Simulation summary

At the DFT-HSE06 level, the anticotunnite lithia(010) surface (film 4.6 angstroms in thickness) shows a surface energy σ of 0.81 J m-2.

At the r²SCAN+D4+SOC level, the (11-20) surface of HgZnSeTe (P3m1) (4.3 Å film) (remark: doubtful: it includes the strain energy of another functional's geometry) shows a surface energy σ of 0.22 J m-2.

According to optB88-vdW, the (100) surface of PtSnTe (Pca21) (9.7 Å film) (remark: doubtful: it includes the strain energy of another functional's geometry) has a surface energy σ of 1.01 J m-2.

According to DFT (LDA), the Ti₄C₂SSe(112̄0) surface (P6̄m2, No. 187) (film 4.8 angstroms in thickness) (remark: doubtful: it includes the strain energy of another functional's geometry) has a surface energy σ of 2.53 J m-2.

At the DFT-HSE06 level, the ZnIr₂Sn₂(112̄0) surface (P3̄m1, No. 164) (film 8.7 angstroms in thickness) (remark: doubtful: it includes the strain energy of another functional's geometry) shows a surface energy σ of 1.23 J m-2.

At the MACE-MPA-0 (machine-learned potential) level, the (100) surface of ZrIrSi (Pnma) (13.0 Å film) shows a surface energy σ of 2.37 J m-2.

According to HSEsol, the Pd₂AuCuSn₄(101̄0) surface (P3̄m1, No. 164) (film 10.7 angstroms in thickness) (remark: doubtful: it includes the strain energy of another functional's geometry) has a surface energy σ of 1.01 J m-2.

At the PET-OMAD-S (machine-learned potential) level, the YPtAg₂(100) surface (I4/mmm, No. 139) (film 4.0 angstroms in thickness) shows a surface energy σ of 1.36 J m-2.